Computed values

optB88-vdW on rev-vdW-DF2 geometries predicts that an ordered monolayer of the phosphonic acid C12H27O3P (R-PO(OH)2 → RPO3H* + ½ H2, R = dodecyl) on clean (100) facet of ZrN (3.18 × 10¹⁴ molecules/cm², 1 per cell) (remark: not checked against measurements; noisy by about 0.05 eV) has a bare-substrate work function of 2.71 eV.
r²SCAN+rVV10 predicts that the ligand transfer O* + BF3 → O-BF2* + F*, which hands F to a top Hf atom (originally bonded to 5 O) on clean a-HfO2 (1.19 nm² surface cell) (remark: not checked against measurements; a ligand has nearly transferred in the adsorbed state; one patch of a glass that a learned potential made) has a binding energy of the reactant on the surface before reaction (negative if bound) of -2.42 eV.
HSE06 predicts that a nearest-neighbor B_Si–H_i pair in hafnium(IV) silicate (HfSiO4) in I4_1/amd, No. 141 (charge +1, spin 1/2, about C1 symmetry, nucleus: Hf with 8 O at 2.05 to 2.33 Å, 2.33 Å from the atom with the most spin) (remark: the isotropic part lacks core polarization) has a principal component of A(¹⁷⁷Hf) with the smallest absolute value of -9.12 MHz, an intermediate-magnitude principal value of the ¹⁷⁷Hf hyperfine tensor of -9.35 MHz and a ¹⁷⁷Hf principal hyperfine coupling constant (largest in magnitude) of -11.2 MHz.
r²SCAN on r²SCAN+rVV10 geometries gives the reaction Nb-O + NH3 → Nb-NH2 + H-O of one molecule with one Nb-O bond in a-Nb2O5 (single site chosen for a low-energy product: bond length 1.86 Å, Nb under attack with 5 O neighbors, departing O with 2 Nb neighbors and a bond angle of 110°) (remark: barely checked against measurements; a learned potential made the glass; other bonds change too; probably about 0.2 eV too low, to judge by coupled cluster on molecules; the search is unsure in glasses with a metal; the attacked bond doesn't fully break; counted from a lower form of the glass) a reaction barrier measured from the free molecule and the empty glass of 0.49 eV.
r²SCAN ΔSCF on r²SCAN+rVV10 geometries gives a C atom (in a molecule with no bond to the surface; bonded to 3 H and C; one of 2 alike) of intact adsorbed Ru(EtCp)2 on amorphous Si3N4 with 4.3 NH2 and 4.3 NH per nm² (coverage 0.86 per nm²) (remark: not checked against measurements; one small patch, and a learned potential made the glass; the surface is metastable, as it has a lower form) a core-level C 1s binding-energy shift (relative to C bonded to 3 H and C in gaseous Ru(EtCp)2) of -1.13 eV, an initial-state part of the C 1s shift (relative to C bonded to 3 H and C in gaseous Ru(EtCp)2) of -0.25 eV and a final-state (screening) part of the C 1s shift (relative to C bonded to 3 H and C in gaseous Ru(EtCp)2) of -0.88 eV.
LAK on r²SCAN geometries gives a Zn atom (bonded to 4 O at 1.90 to 2.02 Å) in a-InGaZnO (In:Ga:Zn = 1:2:1) (quenched structure 5, no defects) (remark: such values missed their lab check; a learned potential made the glass) a ⁶⁷Zn NQCC (C_Q) of 17.4 MHz.
RPBE predicts that the isolated Zn adatom on Au(111) at an A step (square microfacet) has a step attachment energy at the ascending step edge, relative to the terrace (negative if bound to the step) of -0.554 eV.
HSE06 gives Zn on Al's site next to interstitial H in alpha-Al2O3 in R-3c (net spin 2 μB at charge +2 and 1 μB at charge +1) (remark: it has rearranged away from the named sites; such energies were too low in their lab check) a vertical emission energy for recombination of a conduction band electron with the defect in charge state +2 of 6.42 eV and a vertical optical ionization energy, hole to the valence band, initial charge state +2 of 1.69 eV.